crystal  symmetry  system  method  RPBE ΔE_ads(*O) [eV]
TiTa4W3  Pmmm  (112) surface, slab: large  RPBE  -2.412